First-principles data

* Si(100)-(2×1), with one Cl on each dimer atom, reaction Ru(tmm)(CO)3 → Ru(tmm)(CO)2* + CO (Ru(tmm)(CO)3 = tricarbonyl(trimethylenemethane)ruthenium), 1.18 nm² cell: optB88-vdW//r²SCAN+rVV10 (remark: r2SCAN+rVV10 missed its lab check on barriers) surface reaction barrier starting from the adsorbed state 1.74 eV, apparent barrier (transition state vs. separated reactants) 1.26 eV
* amorphous HfO$_2$ with 6.7 OH per nm², carrying the product of O-H* + MoO$_2$Br$_2$ → O-MoO$_2$Br* + HBr, reaction MoO2Br* + H2 → MoHOBr(OH)*, in-plane cell area 1.19 nm²: HSE06-D3(BJ)//r²SCAN+rVV10 (remark: not checked against measurements; one patch of a glass that a learned potential made) surface reaction barrier starting from the adsorbed state 1.57 eV, apparent barrier (transition state vs. separated reactants) 1.42 eV, ΔE, separated reactants → adsorbed products 0.42 eV
* Cl/NH-terminated β-Si$_3$N$_4$(0001) (6.0 Cl nm⁻², 6.0 NH nm⁻²), reaction N-H* + HfCl4 → N-HfCl3* + HCl, in-plane cell area 1.50 nm²: optB88-vdW//r²SCAN+rVV10 (remark: r2SCAN+rVV10 missed its lab check on barriers; a lower path may exist) surface reaction barrier starting from the adsorbed state 3.63 eV, apparent barrier (transition state vs. separated reactants) 3.19 eV
* bare Cu(111) surface, reaction Ir(MeCp)(chd) → Ir(chd)* + MeCp* (Ir(MeCp)(chd) = (1,3-cyclohexadiene)(methylcyclopentadienyl)iridium), in-plane cell area 0.88 nm²: rev-vdW-DF2//r²SCAN+rVV10 (remark: r2SCAN+rVV10 missed its lab check on barriers) surface reaction barrier starting from the adsorbed state 0.93 eV, apparent barrier (transition state vs. separated reactants) 0.26 eV
* bare TiN(100), reaction C2H5* → C2H4 + H* at a full inhibitor layer of iodoethane (bound by EtI → C2H5* + I*; 1.7 per nm²), 1.78 nm² cell: r²SCAN+rVV10 (remark: this method missed its lab check on layers' densities and losses) activation barrier 1.34 eV, reaction energy ΔE, products in the adsorbed state 0.96 eV, energy of reaction to the separated products 1.78 eV, desorption energy of the gaseous by-product 0.81 eV
* Ru(0001) + (2×2)-O_hcp at θ = 1/4, reaction HfCp(NMe2)3 → Hf(C5H5)(NMe2)2* + NMe2* (HfCp(NMe2)3 = (cyclopentadienyl)tris(dimethylamido)hafnium), in-plane cell area 1.01 nm²: r²SCAN+rVV10 (remark: this method missed its lab check on barriers; crowded by its periodic images; the adsorbed molecule has a nearly broken bond) surface reaction barrier starting from the adsorbed state 0.25 eV
* amorphous SiO$_2$ surface with an OH density of 4.1 nm⁻², reaction O-[C3H9Si]* + Mn(iPr-amd)2 → O-Mn(iPr-amd)* + [C3H9Si]iPr-amd (Mn(iPr-amd)2 = bis(N,N'-diisopropylacetamidinato)manganese) at a full inhibitor layer of (dimethylamino)trimethylsilane (bound by SiMe3(NMe2) + H* → SiC3H9* + C2H7N; 2.8 per nm²), less one molecule per cell,, in-plane cell area 1.45 nm²: rev-vdW-DF2//r²SCAN+rVV10 (remark: not checked against measurements; a higher saddle may lie on the way; an unconfirmed saddle; crowded by its periodic images; one patch of a glass that a learned potential made; the slab has a lower form) surface reaction barrier starting from the adsorbed state 3.06 eV
* amorphous Al$_2$O$_3$ surface with an OH density of 7.2 nm⁻², reaction ZnEt2 → ZnEt* + Et* (ZnEt2 = diethylzinc), in-plane cell area 1.11 nm²: optB88-vdW//r²SCAN+rVV10 (remark: r2SCAN+rVV10 missed its lab check on barriers; an approximate top, which may be no true saddle; one patch of a glass that a learned potential made; other bonds change too; the slab has a lower form) surface reaction barrier starting from the adsorbed state 1.23 eV, apparent barrier (transition state vs. separated reactants) 0.13 eV